LAK on r²SCAN geometries predicts that a Zn atom (with a share of the trapped electrons; neighbours O at 1.90 and 1.94 Å; nearest metal In at 2.61 Å; 2.83 Å from the defect) at an O vacancy holding one H (charge -1; as H on metal; the missing O was bonded to 1 Ga and 2 Zn; nearest metals Ga at 1.6 Å, Zn at 2.4 Å, Zn at 2.8 Å, Zn at 3.3 Å and Ga at 3.3 Å) in InGaZnO₄ (amorphous, low density, 5.53 g/cm³) (remark: such values missed their lab check; a learned potential made the glass; metals trap two of the electrons, and in HSE06 such forms are almost never as stable as charge +1) has an electric quadrupole interaction constant C_Q(⁶⁷Zn) of 45.7 MHz and an EFG tensor asymmetry of 0.37.